According to ωB97M-V/SMD//B3LYP-D4 with no outer waters, [TaF4(OH)(H2O)] in aqueous solution (octahedral, singlet) has a net atomic charge of tantalum from intrinsic atomic orbitals of 2.17 e, a ⟨q_IAO⟩ of the F ligands of -0.54 e, an intrinsic atomic orbital (IAO) charge of the hydroxo ligand of -0.23 e, a net charge on the water ligand from IAO population analysis of 0.21 e and a max q_IAO(H) of 0.454 e.